Within PBEsol, germanium-site gallium in spinel nickel germanate (1/4 substitution) is found to have a total spin magnetic moment of the cell of 15 Bohr magnetons and a largest local magnetic moment (spin contribution) of 1.489 Bohr magnetons.

Within PBEsol, a (101̄0)-cut slab of platinum ditelluride (PtTe₂) (~14 Å thick, outermost Te replaced by Se) is found to have a N(E) within ~0.2 eV of EF of 0.417 states/eV per atom.

Within LAK, a two-dimensional (2D) nanosheet of GaIn₅Te₄Se₂ (remark: doubtful) is found to have an ionization potential of 5.70 eV.

Within PBEsol, a (001) film of TaC (about 11 Å thick) is found to have an a-axis lattice constant of 3.156 Å, a mean nearest-neighbour (NN) spacing of 2.166 Å and a geometric thickness (center to center of the outermost atoms) of 8.982 Å.

Within r2SCAN, zincblende titanium carbide in F4̄3m is found to have a computed bandgap energy of 0.67 eV.

orthorhombic IrRhO₄ in Cmmm was studied in revPBE, where its N(E) within ~0.2 eV of EF equals 0.549 states/eV per atom.

GeSi7 in Cmm2 was studied in LDA (remark: doubtful: the gap is so narrow that the bands may be crossed or inverted), where its computed bandgap energy equals 0.08 eV.

A neutral antimony-on-gallium antisite in tetragonal gallium antimonide (GaSb) in I4̄m2 (32-atom host supercell, Ga-rich regime) was studied in r2SCAN, where its formation enthalpy equals 0.16 eV.

Within AM05, a (110)-oriented surface of tetragonal FeMnVTi in P4mm (8.1 Å slab) (remark: doubtful: it includes the strain energy of another functional's geometry) is found to have a surface energy σ of 3.22 J/m^2.

Within PBEsol, a (110)-oriented surface of cubic boron arsenide in F4̄3m (10.1 Å slab) is found to have an EA of 4.85 eV.

Within PBE+D3(BJ), a (110)-oriented surface of tetragonal CaSrSbI in P4/mmm (9.9 Å slab) is found to have an EA of 3.05 eV.

Within r2SCAN, the (111) surface of diamond cubic Si in Fd-3m (12.6 Å film, hydrogen-capped) is found to have a distance between the slab's top and bottom atomic planes, not counting H of 10.15 Å and a minimum interatomic distance excluding H atoms of 2.347 Å.

A (112̄0)-oriented surface of hexagonal NiCe₂Si₃ in P6̄m2 (6.0 Å slab) was studied in PBEsol, where its mean nearest-neighbour (NN) spacing equals 2.496 Å, its height difference between the highest and lowest nuclei in the film equals 4.138 Å and its minimum nearest-neighbour distance equals 2.244 Å.

Within PBEsol, monoclinic Ba₄Ge₂Se₄TeS₃ in Pm (remark: doubtful: the cell and its end members may not have kept one structure) is found to have an alloy formation enthalpy from the P21/m parent compounds Ba₂GeSe₂Te₂ and Ba₂GeSe₂S₂ of 7.176 meV per atom.

tetragonal MoWSi₄ in I4₁/amd was studied in MACE-MPA-0 (machine-learned potential), where its mean atomic volume equals 13.5 Å³/atom.

Within LDA, a neutral vacant chlorine site in trigonal Ca₂AsCl in P3m1 (36-atom host supercell) (remark: doubtful: a missing or small moment may come from starting with too little spin, or none) is found to have a computed widest DOS gap near the Fermi level EF of 0.890 eV and a computed gap between the highest occupied and lowest unoccupied levels of 0.000 eV.

Within rev-vdW-DF2, a sheet of PbTiCl6 in R3 (1 layer) is found to have a mean nearest-neighbour (NN) spacing of 2.419 Å, a geometric thickness (center to center of the outermost atoms) of 2.763 Å and an a-axis lattice constant of 6.800 Å.

A (010)-oriented surface of orthorhombic SiGe in Imm2 (H-passivated thin film, t = 17.8 Å) was studied in PBE, where its EA equals 3.61 eV.

A neutral vacant germanium site (site 6 of 6) in monoclinic PbSnSi₄Ge₆ in Pm (24-atom host supercell) was studied in r2SCAN, where its N(E) within ~0.4 eV of EF equals 0.211 states/eV per atom.

Antimony-site bismuth (4-fold site) in trigonal B₂AlAsSb₂ in P3m1 (1/8 substitution) was studied in PBE+D3 (remark: doubtful: it includes the strain energy of another functional's geometry), where its substitution energy equals 0.81 eV.

Within LDA, a two-dimensional (2D) nanosheet of Ta₃BrCl₇ (remark: doubtful: it includes the strain energy of another functional's geometry) is found to have a mixing energy relative to isostructural Ta₃Br₈ and Ta₃Cl₈ sheets of 0.314 meV per atom.

A neutral vacant nitrogen site (site 2 of 3) in rhombohedral Ti₄ZrN₅ in R3̄m (40-atom host supercell) was studied in r²SCAN+D3(BJ)-ATM, where its N(E) within ~0.4 eV of EF equals 0.400 states/eV per atom.

Within BLYP, a (111)-oriented surface of L12 Pt₃V (4.5 Å slab) is found to have a magnetization M of 0.13 Bohr magnetons per atom.

Within HSE06, a neutral Se vacancy in rock-salt PbSe in Fm-3m (32-atom cell) is found to have a largest local magnetic moment (spin contribution) of 0.000 Bohr magnetons.

Within r2SCAN, a (101̄0)-oriented surface of aluminum nitride (AlN) (13.5 Å slab) is found to have an ionization potential of 5.81 eV. In experiments on AlN (P63mc), the ionisation energy is 9.5 eV (air-exposed epitaxial film, unchanged after sputter and anneal, synchrotron ARUPS).

Within PBE, tetragonal Pb₂Pd in I4/mcm is found to have a N(E) within ~0.2 eV of EF of 0.488 states/eV per atom.

Within r2SCAN, aluminum-site cadmium in hexagonal AlRh₃ in P6₃/mmc (1/6 substitution) is found to have a N(E) within ~0.4 eV of EF of 0.878 states/eV per atom.

Within PBE, Cu2Al3 in R-3m is found to have an a-axis lattice constant of 2.834 Å, a c lattice constant of 31.01 Å, a calculated density of 4.804 g/cm³, a mean nearest-neighbour (NN) spacing of 2.587 Å and a minimum nearest-neighbour distance of 2.583 Å.

Within PET-OMat-S (machine-learned potential), a neutral tin-on-lead antisite (site 1 of 2) in monoclinic SnPb₄Te₅ in C2/m (30-atom cell, chemical potentials of the pure elements) is found to have a formation enthalpy of 0.23 eV.

In substituting for Si (site 3 of 9) in GeSi9 in Cm (1 in 27) was studied in PBEsol (remark: doubtful), where its substitution energy equals 1.07 eV.

Within PBE, zirconium-site yttrium in rhombohedral ZrHfC₂ in R3̄m (in-plane biaxial strain of +1%, (0001) orientation (pseudocubic {111}), 1-in-8 substitution) is found to have an a-axis lattice constant of 3.342 Å, a c lattice constant of 32.44 Å, an average distance from the impurity site to the 6 nearest atoms of 2.429 Å and a volumetric strain based on volume per atom of 0.576 %.

A (100)-oriented surface of orthorhombic AlIn₂NAs₂ in Imm2 (5.8 Å slab) was studied in PBE, where its surface energy σ equals 0.47 J/m^2.